Computed values

Formula & Symmetry & System & Theory & Remark & Result \\
\hline
amorphous ternary oxide containing gallium and zinc in a mole ratio of 5 to 1 & - & O atom (neighbours Ga at 1.88 Å (which has 5 O), Ga at 1.89 Å (3 O), Zn at 2.01 Å (4 O); 2.89 Å from the defect) at an O vacancy (charge +1; the missing O was bonded to 3 Ga; nearest metals Ga at 1.9 Å, Ga at 2.1 Å, Ga at 2.9 Å, Ga at 3.0 Å and Zn at 3.5 Å) & DFT (r2SCAN) & a learned potential made the glass; this form is never the stable one in HSE06 & net s spin on the atom (in its PAW sphere) 0.005 electrons; net p spin on the atom (in its PAW sphere) 0.055 electrons \\
amorphous ternary oxide containing indium and zinc in a mole ratio of 2 to 1 & - & O atom (bonded to 4 In; 3.97 Å from the defect) at an O vacancy holding two H (charge 0; as two H on metals; the missing O was bonded to 2 In and 2 Zn; nearest metals Zn at 2.1 Å, In at 2.3 Å, In at 2.5 Å, In at 3.0 Å and Zn at 3.3 Å) & LAK on r2SCAN geometries & such values missed their lab check; a learned potential made the glass; includes a lasting rearrangement of the glass & quadrupole coupling C_Q of ¹⁷O 1.79 MHz \\
OH-terminated α-Al$_2$O$_3$(0001) with a bridging-OH coverage of 15.3 per nm² & - & reaction W(CO)6 → W(CO)5* + CO (neutral ligand's displacement), 1.37 nm² cell & transition-state theory on RPBE//r2SCAN+rVV10 & not checked against measurements; a lower path may exist & log10 of the rate of crossing the barrier in s⁻¹ (from the gas at 1 Torr, per free site, 100 °C) -29.9; log10 of the rate of crossing the barrier in s⁻¹ (from the gas at 1 Torr, per free site, 200 °C) -23.4; log10 of the rate of crossing the barrier in s⁻¹ (from the gas at 1 Torr, per free site, 300 °C) -19.0; log10 of the rate of crossing the barrier in s⁻¹ (from the gas at 1 Torr, per free site, 400 °C) -16.0 \\
rock salt Al0.75Sc0.25N with Mg on 2.08% of the cation sites and Si on 2.08% of the cation sites & - & stress-free, one quasi-random Al34Sc12SiMgN48 cell & r2SCAN+rVV10 & - & effective coordination number of Si 6.0; mean bond length of Si 1.962 Å; effective coordination number of N 5.8; mean bond length of N 2.074 Å \\
a single Cu adatom on Zn(0001) & - & - & r2SCAN+rVV10 & - & distance to the nearest Zn atom (at the easiest hop's saddle) 2.35 Å; height above the clean surface's outermost atom (at the easiest hop's saddle) 1.76 Å; Bader charge (at the easiest hop's saddle) -0.14 e; magnitude of its Hirshfeld spin moment (at the easiest hop's saddle) 0.00 μB \\
elementary step Al(CH$_3$)$_2$Cl* → Al(CH$_3$)$_2$* + Cl* on RuAl(100) (Al termination) with acac pre-adsorbed at 2.5 per nm² & - & 1.61 nm² cell, acac: acetylacetonate & rev-vdW-DF2 & the saddle has no imaginary mode on a rigid slab & Al-Cl distance in the transition state (breaking bond) 2.42 Å; net Bader charge on the adsorbate in the transition state -0.28 e; zero-point correction to the forward barrier 0.01 eV \\
Ru (ruthenium metal) & #194 & random substitution of ruthenium by platinum, 12.0 per 100 lattice sites & DFT (PBEsol) & - & typical distance from Pt to the nearest Pt 2.71 Å; typical distance from Pt to the nearest Ru 2.64 Å; typical distance from Ru to the nearest Ru 2.61 Å \\
amorphous 3:2:1 indium-gallium-zinc oxide & - & O atom (bonded to 3 In and 1 Zn; 3.59 Å from the defect) at an O vacancy holding one H (charge -1; as H on metal; the missing O was bonded to 1 In, 2 Ga and 1 Zn; nearest metals Ga at 1.8 Å, In at 1.9 Å, Ga at 2.3 Å, Zn at 2.3 Å and Ga at 3.5 Å) & DFT (r2SCAN) & such values missed their lab check; a learned potential made the glass; metals trap two of the electrons, and in HSE06 such forms are almost never as stable as charge +1 & quadrupole coupling C_Q of ¹⁷O 2.43 MHz; field-gradient asymmetry η 0.48 \\
initially bare β-Si3N4(10-10), then modified (added HF: 6.8 per nm²) & - & recoil ejection of SiF2 from the surface, kick along the outward normal to the group SiF2 as a whole, which has 2 Si-N bonds to the surface and whose Si lies 2.26 Å below the highest atom, 1.32 nm² cell at 0 K & HSE06 on r2SCAN geometries & not checked against measurements & frozen-atom removal energy (to take neutral SiF2 far away with every atom frozen) 8.08 eV \\
the aqueous equilibrium [Ir(H2O)6]³⁺ + C3H4N2 ⇌ [Ir(C3H4N2)(H2O)5]³⁺ + H2O & - & ligand, in any protonation state: pyrazole & LC-ωPBE-D3(BJ)/SMD//B3LYP-D4 with no outer waters & the same calculation in ωB97M-V/SMD missed its lab check; the method's mean absolute error on like measurements is 10.4 log units & log10 of the binding constant at 25 °C 13.2 \\
Pt on Zr's site in amorphous Ru50Zr50 & - & mean over sites & PBEsol on r2SCAN geometries & the same calculation in r2SCAN missed its lab check; a learned potential made the glass; some hops end in hardly any well; only 1 site gave a value; sites were chosen for an easy hop of the host's atom & activation energy of the vacancy hop relative to Zr's own (barrier difference less binding) 0.10 eV \\
amorphous InGaZnO4 of low density (5.53 g/cm³) & - & O atom (bonded to 1 In and 2 Ga; 3.46 Å from the defect) at an O vacancy with one H 2.5 Å away (charge -1; as H on metal; the missing O was bonded to 4 In; the metals nearest to the vacant site are In at 1.9 Å, In at 2.0 Å, In at 2.5 Å, In at 2.7 Å and Ga at 3.6 Å) & DFT (r2SCAN) & not checked against measurements; a learned potential made the glass; metals trap two of the electrons, and in HSE06 such forms are almost never as stable as charge +1; includes a lasting rearrangement of the glass; without the cell's charged background, about 0.2 eV higher per unit of positive charge; with the core hole its sign may differ & initial-state O 1s binding-energy shift (relative to its element's mean in the defect-free film) 0.46 eV; initial-state O 1s binding-energy shift (relative to the same atom without the defect) -0.17 eV \\
bare Co(0001) & - & C atom (bonded to N and 2 C, and to Co of the surface) of intact adsorbed benzotriazole, coverage 1.19 per nm² & r2SCAN+rVV10 & - & bond length C-N 1.38 Å; shortest bond length C-C 1.41 Å; longest bond length C-C 1.44 Å; bond length C-Co (to the surface) 2.09 Å; height above the adsorbate-free surface's top heavy atom 2.0 Å \\
cubic gallium antimonide & - & antimony-site phosphorus (PSb), neutral & PBEsol (partly with r2SCAN force constants) + T-matrix & not checked against measurements; the host's gap nearly or wholly closes in this functional & lowest resonant phonon-scattering frequency (sharp or broad, from the scattering phase shifts) 2.4 THz \\
In dangling bond (backed by two P and one O) with added OH near the interface of HfO2 on In-terminated InP(001) & - & 1.0 Å into the InP from interface 2, the lower cation-terminated (001) face of InP against HfO2 & DFT (r2SCAN) & one site in one model; the site was built around H, so may be tight; a lower structure may be missing; the passivant also bonds to other atoms; its depth differs with its charge; not checked against measurements & binding energy (positive if bound) relative to a free OH radical (Fermi level at the VBM of InP) 2.33 eV; binding energy (positive if bound) relative to a free OH radical (Fermi level at mid-gap of InP) 2.83 eV; binding energy (positive if bound) relative to a free OH radical (Fermi level at the CBM of InP) 3.33 eV \\
TaAl$_3$ (tantalum trialuminide) & #139 & D022 structure, in hydrostatic tension & RPBE & - & hydrostatic tensile stress (at 0.8% mean linear strain) 2.90 GPa; hydrostatic tensile stress (at 2% mean linear strain) 6.70 GPa; hydrostatic tensile stress (at 4% mean linear strain) 11.7 GPa; hydrostatic tensile stress (at 6% mean linear strain) 15.4 GPa; hydrostatic tensile stress (at 8% mean linear strain) 18.1 GPa; hydrostatic tensile stress (at 10% mean linear strain) 19.8 GPa \\
the gas-phase ligand exchange Sn(CH3)Cl3 + Al(CH3)3 → Sn(CH3)2Cl2 + Al(CH3)2Cl & - & - & ωB97X-D3(BJ) & - & activation entropy at 298 K and 1 bar (from separated reactants, singlet path) -197.5 J/(mol K); zero-point contribution to the activation enthalpy (from separated reactants, singlet path) 9.6 kJ/mol \\
migration of Al atoms along the symmetric Σ7 [$\bar{1}$11] tilt grain boundary on the (321) plane in fcc Ir & - & - & DFT (r2SCAN) & this method missed its lab check & segregation energy from its most stable site in bulk Ir (negative if bound) -0.08 eV \\
rutile TiO$_2$ supercell (16 formula units) with 1 Er and 1 Ta substituting for Ti atoms & - & lowest arrangement found, stress-free, space group Cm, the ideal rutile cell's axes a ≤ b, single domain at 0 K and fixed strain & DFT (PBEsol) & the same calculation in r2SCAN+rVV10 missed its lab check; the rutile cell can't hold a distortion that may lower it; functionals disagree on how polar it is; undoped rutile TiO2 comes out much too soft & permittivity between fields of ±1 MV/cm (along b) 276; polarization induced by 1 MV/cm (along b, in the stiffer sense) 24.20 μC/cm²; energy density stored at 1 MV/cm (along b, in the stiffer sense) 11.11 J/cm³; polarization induced by 1 MV/cm (along b, in the softer sense) 24.54 μC/cm²; energy density stored at 1 MV/cm (along b, in the softer sense) 11.20 J/cm³ \\
amorphous ternary oxide containing indium and zinc in a mole ratio of 1 to 2 & - & O atom (bonded to 1 In and 3 Zn; 3.14 Å from the defect) at an O vacancy (charge 0; the missing O was bonded to 4 Zn; nearest metals Zn at 1.6 Å, Zn at 1.7 Å, Zn at 1.8 Å, Zn at 2.4 Å and Zn at 3.4 Å) & DFT (r2SCAN) & not checked against measurements; a learned potential made the glass; with the core hole its sign may differ & initial-state O 1s binding-energy shift (relative to its element's mean in the defect-free film) 0.14 eV; initial-state O 1s binding-energy shift (relative to the same atom without the defect) -0.12 eV \\
Ni$_2$Al$_3$ & #164 & I at a vacancy trap on the Ni sublattice, I next to 4 Ni and 5 Al, one Al atom moved from its own site to a site of Ni & PBEsol on rescaled r2SCAN geometries & not checked against measurements; the lowest interstitial has a host atom off its site, which may take a high barrier to reach; in the undisturbed crystal it would dissolve less, bind to vacancies much more strongly and perhaps move faster & binding energy of interstitial I to the vacancy (positive if they attract, without zero-point energy) 1.20 eV; binding energy of interstitial I to the vacancy (positive if they attract, with zero-point energy from r2SCAN) 1.21 eV \\
4H-SiC & P63mc & Ti on Si's site next to interstitial O, 4H polytype, charge 0, on the C site with 4 Si at 1.88 to 1.90 Å and the Si site with 4 C at 1.88 to 1.89 Å, atom: Ti with 1 O at 1.91 Å and 4 C at 2.01 to 2.04 Å, part of the defect & HSE06 ΔSCF on r2SCAN geometries & such values missed their lab check, which had only other elements & core-level Ti 2p binding-energy shift (relative to Ti on Si's site at charge 0) -0.20 eV \\
a-Nb$_2$O$_5$ & - & one N2 molecule, at one cell's bottleneck, in a ring of 7 Nb and 7 O atoms, centred 2 Å from the nearest atom of the undisturbed glass, closest contact N to O 2.38 Å & r2SCAN+rVV10 & not checked against measurements; a learned potential made the glass; bonds of the glass change; a lower path may be missing & barrier to permeation (highest point of the easiest path through the glass, relative to the free gas) 2.14 eV; zero-point correction to the barrier to permeation 0.06 eV \\
clean Mo(110) & - & one impact of a neutral 75 eV Ar atom, incident along the normal, aimed at a point 0.1 Å from the highest Mo atom, on a line that passes 0.10 Å from Mo at the top and 1.47 Å from Mo 2.1 Å below the top, slab at 0 K, depths below the host's highest atom, negative above it & r2SCAN molecular dynamics & one trajectory, not a mean & kinetic energy of the slab (at 682.9 fs) 8.53 eV \\
surface reaction MoCl$_5$* → MoCl$_4$* + Cl* on silicon-terminated Mo$_3$Si(110) precovered with 3.0 N(CH$_3$)$_2$/nm² & - & 1.35 nm² cell & r2SCAN+rVV10//rev-vdW-DF2 & the same calculation in rev-vdW-DF2 missed its lab check on clean surfaces' barriers; the layer rearranges into a higher form than its reference, and a lower one may exist & activation barrier from the adsorbed reactant 0.26 eV; energy of the transition state relative to the gas-phase reactant -3.20 eV; energy of the transition state less that on the clean surface, both relative to the gas 0.35 eV \\
Ir(Me-amd)(CO)$_2$(g) + Cl(g) → Ir(CH$_3$NC(CH$_3$)NCH$_2$)(CO)$_2$(g) + HCl(g) & - & Me-amd: N,N'-dimethylacetamidinate & ωB97M-V//ωB97X-D3(BJ) & this method missed its lab check on transition metals' reaction enthalpies & reaction enthalpy at 298 K -66.1 kJ/mol; Gibbs energy of reaction at 100 °C and 1 bar -69.5 kJ/mol; Gibbs energy of reaction at 200 °C and 1 bar -71.3 kJ/mol; Gibbs energy of reaction at 300 °C and 1 bar -73.3 kJ/mol; Gibbs energy of reaction at 400 °C and 1 bar -75.4 kJ/mol \\
cubic yttria & #206 & yttrium-site cobalt (CoY), charge +2, spin 3, on the Y site with 6 O at a mean 2.28 Å, about C1 symmetry, nucleus: O with 1 Co at 1.85 Å and 3 Y at 2.47 to 2.59 Å, 1.85 Å from the atom with the most spin & r2SCAN on HSE06 geometries & a lower, rearranged state exists & quadrupole coupling eQVzz/h of ¹⁷O -2.68 MHz; net spin on the atom (in its Voronoi cell) 0.447 electrons \\
amorphous In-Ga-Zn oxide (In:Ga:Zn = 1:3:6) & - & O atom (bonded to 2 Ga and 1 Zn; 3.65 Å from the defect) at interstitial H (charge -1; as a hydroxyl; nearest metals Ga at 2.5 Å, Zn at 2.7 Å, Ga at 2.8 Å, Zn at 2.9 Å and In at 2.9 Å) & DFT (r2SCAN) & such values missed their lab check; a learned potential made the glass; metals trap two of the electrons, and in HSE06 such forms are almost never as stable as charge +1; includes a lasting rearrangement of the glass & quadrupole coupling C_Q of ¹⁷O 4.61 MHz; field-gradient asymmetry η 0.85 \\
H_i defect in amorphous In-Ga oxide, cation ratio In:Ga = 1:2 & - & - & HISS & a learned potential made the glass; the activation energy is too high, to judge by measurements & standard deviation over samples of the long-range migration barrier from the deepest site (charge +1) 0.23 eV \\
AlF adlayer on the Al-terminated NiAl(100) surface & - & 1.0 nm² cell & RPBE//rev-vdW-DF2 & not checked against measurements & mean adsorption energy per adsorbate (negative if bound) (1.0 per nm²) -2.34 eV; mean adsorption energy per adsorbate (negative if bound) (4.0 per nm²) -2.01 eV; mean adsorption energy per adsorbate (negative if bound) (8.0 per nm²) -1.89 eV; mean adsorption energy per adsorbate (negative if bound) (10.0 per nm²) -1.82 eV; mean adsorption energy per adsorbate (negative if bound) (11.0 per nm²) -1.75 eV; mean adsorption energy per adsorbate (negative if bound) (12.1 per nm²) -1.62 eV \\
Hf(NEtMe)4 adsorbed on bare TiN(111), ending in Ti & - & coverage 0.68 per nm², intact & r2SCAN+rVV10 & this method missed its lab check; the slab's magnetism is unchecked; the slab's magnetism is probably much exaggerated; at best metastable, as a reacted form is lower in r2SCAN+rVV10 & adsorption energy (negative if bound) -3.08 eV \\
(101) surface of α-cristobalite SiO$_2$ with 4.9 Q³ silanols/nm² & - & band of the antisymmetric N-C stretch of CH3 bonded to N (the higher in wavenumber of 2 such; 2 modes per cell) at the reacting site after the step O-H* + HfCp(NMe2)3 → O-Hf(NMe2)3* + CpH, 1.6 nm² cell & DFT (PBEsol) & the product may have lower forms & mean length of the stretching bonds 1.446 Å \\